Calculated properties

When CsGeBr3 (space group P4/mmm) is calculated with revM11, the energy at which optical absorption first reaches 10 per micrometre is 6.011 eV, the power reflection coefficient at 589 nm is 10.21 %, the refractive index n (λ = 589 nm) is 1.939, the extinction coefficient at 589 nm is 0.000, the refractive index n (λ = 193 nm) is 2.710 and the extinction coefficient at 193 nm is 0.528.

When perovskite TiCdO3 (space group Pnma) (uniaxial strain ∥ [001]: -1.6%) is calculated with DFT-HSE06, the energy at which optical absorption first reaches 10 per micrometre is 4.084 eV, the power reflection coefficient at 589 nm is 17.47 %, the refractive index n (λ = 589 nm) is 2.436, the extinction coefficient at 589 nm is 0.000, the refractive index n (λ = 193 nm) is 1.753 and the extinction coefficient at 193 nm is 1.138.

When Th4N2Sb2SO (space group C222) (on the lattice of Th4N2Bi2SO) is calculated with sX-LDA, the energy at which optical absorption first reaches 10 per micrometre is 1.190 eV, the power reflection coefficient at 589 nm is 38.48 %, the refractive index n (λ = 589 nm) is 3.906, the extinction coefficient at 589 nm is 1.154, the refractive index n (λ = 193 nm) is 1.554 and the extinction coefficient at 193 nm is 1.690.

When PdLa2BaO5 (space group P4/mbm) is calculated with DFT-HSE06, the energy at which optical absorption first reaches 10 per micrometre is 4.564 eV, the power reflection coefficient at 589 nm is 13.51 %, the refractive index n (λ = 589 nm) is 2.163, the extinction coefficient at 589 nm is 0.000, the refractive index n (λ = 193 nm) is 2.364 and the extinction coefficient at 193 nm is 1.106.

We ran DFT-HSE06 on PdTeO3 (space group P21/m) (+1% (001) biaxial strain) and found that its energy at which optical absorption first reaches 10 per micrometre is 3.352 eV, its power reflection coefficient at 589 nm is 16.69 %, its refractive index n (λ = 589 nm) is 2.382, its extinction coefficient at 589 nm is 0.000, its refractive index n (λ = 193 nm) is 2.036 and its extinction coefficient at 193 nm is 1.159.

When SnZrO3 (space group Amm2) is calculated with DFT-HSE06, the energy at which optical absorption first reaches 10 per micrometre is 3.678 eV, the power reflection coefficient at 589 nm is 15.76 %, the refractive index n (λ = 589 nm) is 2.317, the extinction coefficient at 589 nm is 0.000, the refractive index n (λ = 193 nm) is 2.748 and the extinction coefficient at 193 nm is 0.883.

When Zr2HfS2Se4 (space group P3m1) (-1.5% biaxial strain in the (0001) plane) is calculated with r2SCAN+rVV10, the energy at which optical absorption first reaches 10 per micrometre is 1.556 eV, the power reflection coefficient at 589 nm is 43.38 %, the refractive index n (λ = 589 nm) is 3.710, the extinction coefficient at 589 nm is 2.007, the refractive index n (λ = 193 nm) is 1.970 and the extinction coefficient at 193 nm is 2.157.

When GaCuOS (space group P21/c) is calculated with DFT-HSE06, the energy at which optical absorption first reaches 10 per micrometre is 3.025 eV, the power reflection coefficient at 589 nm is 16.46 %, the refractive index n (λ = 589 nm) is 2.355, the extinction coefficient at 589 nm is 0.142, the refractive index n (λ = 193 nm) is 2.225 and the extinction coefficient at 193 nm is 0.948.

When SrAsH (space group R3m) (+1.5% (0001) biaxial strain) is calculated with DFT-HSE06, the energy at which optical absorption first reaches 10 per micrometre is 2.594 eV, the power reflection coefficient at 589 nm is 22.24 %, the refractive index n (λ = 589 nm) is 2.785, the extinction coefficient at 589 nm is 0.001, the refractive index n (λ = 193 nm) is 2.293 and the extinction coefficient at 193 nm is 1.558.

When InSbSSe2 (space group P3m1) (uniaxial strain ∥ [11-20]: +1%) is calculated with r2SCAN+D3(BJ), the energy at which optical absorption first reaches 10 per micrometre is 1.760 eV, the power reflection coefficient at 589 nm is 48.13 %, the refractive index n (λ = 589 nm) is 4.639, the extinction coefficient at 589 nm is 1.994, the refractive index n (λ = 193 nm) is 1.056 and the extinction coefficient at 193 nm is 1.642.

In the lab, WSi2 (C11b, I4/mmm) shows a refractive index of 3.369 (single crystal, at 400 nm, along c, reflectivity and ellipsometry). We ran M06-2X on hexagonal WSi2 (space group P6222) and found that its energy at which optical absorption first reaches 10 per micrometre is 3.494 eV, its power reflection coefficient at 589 nm is 37.84 %, its refractive index n (λ = 589 nm) is 4.196, its extinction coefficient at 589 nm is 0.000, its refractive index n (λ = 193 nm) is 4.095 and its extinction coefficient at 193 nm is 2.390.

Experiment gives SrF2 (Fm-3m) a refractive index of 1.44 (nominal over transparency range). We ran DFT-PBEsol on Ni2In-type SrF2 (space group P63/mmc) and found that its energy at which optical absorption first reaches 10 per micrometre is 7.553 eV, its power reflection coefficient at 589 nm is 5.758 %, its refractive index n (λ = 589 nm) is 1.631, its extinction coefficient at 589 nm is 0.000, its refractive index n (λ = 193 nm) is 1.857 and its extinction coefficient at 193 nm is 0.015.

We ran DFT-HSE06 on Cd4ZnS5 (space group I-4m2) (-2.4% biaxial strain in the (001) plane, other dimensions held) and found that its energy at which optical absorption first reaches 10 per micrometre is 3.721 eV, its power reflection coefficient at 589 nm is 17.20 %, its refractive index n (λ = 589 nm) is 2.417, its refractive index n (λ = 193 nm) is 3.069 and its extinction coefficient at 193 nm is 0.984.

When Sc4TeSe5 (space group C2) is calculated with DFT-HSE06, the energy at which optical absorption first reaches 10 per micrometre is 2.198 eV, the power reflection coefficient at 589 nm is 36.13 %, the refractive index n (λ = 589 nm) is 3.993, the extinction coefficient at 589 nm is 0.277, the refractive index n (λ = 193 nm) is 1.742 and the extinction coefficient at 193 nm is 2.004.

We ran DFT-PBEsol on Ruddlesden-Popper Ba2SnO4 (space group I4/mmm) (+1% uniaxial strain along [110]) and found that its energy at which optical absorption first reaches 10 per micrometre is 3.971 eV, its power reflection coefficient at 589 nm is 14.34 %, its refractive index n (λ = 589 nm) is 2.219, its extinction coefficient at 589 nm is 0.000, its refractive index n (λ = 193 nm) is 2.288 and its extinction coefficient at 193 nm is 1.070.

We ran TASK on Li4BaSb2 (space group R-3m) (applied [0001]–[11-20] shear of +6.75%) and found that its energy at which optical absorption first reaches 10 per micrometre is 2.620 eV, its power reflection coefficient at 589 nm is 23.61 %, its refractive index n (λ = 589 nm) is 2.890, its extinction coefficient at 589 nm is 0.000, its refractive index n (λ = 193 nm) is 1.518 and its extinction coefficient at 193 nm is 2.171.

Measurements on BeO (P63mc) find a refractive index of 1.724 (at 589 nm). When beta-BeO is calculated with SCAN, the energy at which optical absorption first reaches 10 per micrometre is 8.832 eV, the power reflection coefficient at 589 nm is 6.326 %, the refractive index n (λ = 589 nm) is 1.672, the extinction coefficient at 589 nm is 0.000, the refractive index n (λ = 193 nm) is 1.798 and the extinction coefficient at 193 nm is 0.000.

We ran r2SCAN+D3(BJ) on CuC2N3 (space group Cmcm) and found that its energy at which optical absorption first reaches 10 per micrometre is 2.788 eV, its power reflection coefficient at 589 nm is 17.55 %, its refractive index n (λ = 589 nm) is 2.442, its extinction coefficient at 589 nm is 0.000, its refractive index n (λ = 193 nm) is 1.605 and its extinction coefficient at 193 nm is 1.152.

When ZnMgSi2O6 (space group P3m1) is calculated with DFT-r2SCAN, the energy at which optical absorption first reaches 10 per micrometre is 4.304 eV, the power reflection coefficient at 589 nm is 10.33 %, the refractive index n (λ = 589 nm) is 1.946, the extinction coefficient at 589 nm is 0.031, the refractive index n (λ = 193 nm) is 2.002 and the extinction coefficient at 193 nm is 0.485.

We ran DFT-HSE06 on MgAl2O4 spinel (space group Fd-3m) (+0.75% uniaxial strain along [111]) (remark: doubtful: the k-mesh, or the interpolation on it, may be too coarse) and found that its energy at which optical absorption first reaches 10 per micrometre is 7.436 eV.

We ran DFT-r2SCAN on InMgF5 (space group Immm) and found that its energy at which optical absorption first reaches 10 per micrometre is 5.934 eV, its power reflection coefficient at 589 nm is 3.176 %, its refractive index n (λ = 589 nm) is 1.434, its extinction coefficient at 589 nm is 0.000, its refractive index n (λ = 193 nm) is 1.539 and its extinction coefficient at 193 nm is 0.241.

We ran r2SCAN+D3(BJ) on SiNH6F (space group R3m) and found that its energy at which optical absorption first reaches 10 per micrometre is 7.109 eV, its power reflection coefficient at 589 nm is 4.846 %, its refractive index n (λ = 589 nm) is 1.565, its extinction coefficient at 589 nm is 0.000, its refractive index n (λ = 193 nm) is 1.884 and its extinction coefficient at 193 nm is 0.028.

When SiC2N4 (space group Pn-3m) is calculated with DD-PBE0, the energy at which optical absorption first reaches 10 per micrometre is 7.628 eV, the power reflection coefficient at 589 nm is 4.284 %, the refractive index n (λ = 589 nm) is 1.522, the extinction coefficient at 589 nm is 0.000, the refractive index n (λ = 193 nm) is 1.808 and the extinction coefficient at 193 nm is 0.000.

We ran SOGGA11-X on Cu2RuO2F4 (space group C2/m) and found that its energy at which optical absorption first reaches 10 per micrometre is 3.143 eV, its power reflection coefficient at 589 nm is 22.35 %, its refractive index n (λ = 589 nm) is 2.793, its extinction coefficient at 589 nm is 0.000, its refractive index n (λ = 193 nm) is 1.649 and its extinction coefficient at 193 nm is 0.620.

When Pb2CaO5 (space group P-1) is calculated with MGGAC, the energy at which optical absorption first reaches 10 per micrometre is 2.446 eV, the power reflection coefficient at 589 nm is 17.87 %, the refractive index n (λ = 589 nm) is 2.416, the extinction coefficient at 589 nm is 0.311, the refractive index n (λ = 193 nm) is 1.704 and the extinction coefficient at 193 nm is 0.649.

When Ba3Lu2S6 (space group I4/mmm) is calculated with DFT-HSE06, the energy at which optical absorption first reaches 10 per micrometre is 3.834 eV, the power reflection coefficient at 589 nm is 15.72 %, the refractive index n (λ = 589 nm) is 2.314, the extinction coefficient at 589 nm is 0.000, the refractive index n (λ = 193 nm) is 2.223 and the extinction coefficient at 193 nm is 1.326.

When SO3 (space group P21/c) is calculated with rev-vdW-DF2, the energy at which optical absorption first reaches 10 per micrometre is 6.040 eV, the power reflection coefficient at 589 nm is 7.924 %, the refractive index n (λ = 589 nm) is 1.784, the extinction coefficient at 589 nm is 0.000, the refractive index n (λ = 193 nm) is 2.450 and the extinction coefficient at 193 nm is 0.266.

When Cu2LiNa2FrP2 (space group C2/m) (3 GPa) is calculated with B3PW91 (remark: doubtful), the energy at which optical absorption first reaches 10 per micrometre is 2.208 eV, the power reflection coefficient at 589 nm is 31.49 %, the refractive index n (λ = 589 nm) is 3.525, the extinction coefficient at 589 nm is 0.326, the refractive index n (λ = 193 nm) is 1.529 and the extinction coefficient at 193 nm is 1.821.

We ran DFT-r2SCAN on InAg2ScS4 (space group P2/m) and found that its energy at which optical absorption first reaches 10 per micrometre is 2.708 eV, its power reflection coefficient at 589 nm is 24.89 %, its refractive index n (λ = 589 nm) is 2.989, its extinction coefficient at 589 nm is 0.075, its refractive index n (λ = 193 nm) is 1.694 and its extinction coefficient at 193 nm is 1.695.

We ran TASK on AgH4WNS4 (space group I-4) and found that its energy at which optical absorption first reaches 10 per micrometre is 2.518 eV, its power reflection coefficient at 589 nm is 20.27 %, its refractive index n (λ = 589 nm) is 2.638, its extinction coefficient at 589 nm is 0.000, its refractive index n (λ = 193 nm) is 1.960 and its extinction coefficient at 193 nm is 1.209.

In the lab, CO2 (cubic) shows a refractive index of 1.4 (at 589 nm, solid CO2). When CO2 (space group R-3m) is calculated with r2SCAN+rVV10, the energy at which optical absorption first reaches 10 per micrometre is 8.404 eV, the power reflection coefficient at 589 nm is 4.969 %, the refractive index n (λ = 589 nm) is 1.574, the extinction coefficient at 589 nm is 0.000, the refractive index n (λ = 193 nm) is 1.810 and the extinction coefficient at 193 nm is 0.000.

We ran DFT-PBEsol on thortveitite-type Mg2As2O7 (space group C2/m) and found that its energy at which optical absorption first reaches 10 per micrometre is 4.490 eV, its power reflection coefficient at 589 nm is 9.777 %, its refractive index n (λ = 589 nm) is 1.910, its extinction coefficient at 589 nm is 0.000, its refractive index n (λ = 193 nm) is 1.936 and its extinction coefficient at 193 nm is 0.431.